First-principles data

Compound & Space group & Case & Method & Remark & Result \\
\hline
Pt₅Cr & Pm & - & PET-OMat-S (machine-learned potential) & - & volume per atom 15.3 Å^3/atom \\
Ti4WN5 & I4/mmm & - & PBEsol & - & ΔE_f -1.58 eV atom⁻¹ \\
V₂Sc & P6/mmm & +1% biaxial strain in the (0001) plane & HSE06 & - & computed energy band gap 0.00 eV \\
InAu₂Mg & Fm3̄m & - & RPA@r²SCAN & - & ΔE_f -0.38 eV atom⁻¹ \\
chalcopyrite SnZnP₂ & I4̄2d & - & PBEsol & - & median optical transition energy E_med 3.739 eV \\
NiPd₂CoSi₄ & Pm & -1% biaxial strain in the (001) plane & r2SCAN & - & longest center-to-vertex distance in the Ni coordination polyhedron 2.799 Å; perpendicular strain ε_⊥ along the (001) normal 0.730 % \\
InNa₅F₈ & I4̄ & - & sX-LDA & doubtful: differences from other cells or methods may come from unequal k-meshes, smearings or other settings & median optical transition energy E_med 16.89 eV \\
ZnHg₂Mg₂Te₅ & I4̄m2 & - & PBEsol & - & volume per atom 32.8 Å^3/atom \\
PtZrHfS₆ & P3m1 & - & HSEsol & - & computed minimum vertical band gap 1.971 eV \\
Al₄InP₄N & Imm2 & - & B1WC & - & computed energy band gap 1.87 eV \\
LaN₂ & Fm3̄m & - & PBEsol & - & volume per atom 15.9 Å^3/atom \\
Rb2PdH6 & Fm-3m & +1% biaxial strain in the (001) plane & PET-OMat-S+D3(BJ) (machine-learned potential) & - & volume per atom 16.7 Å^3/atom \\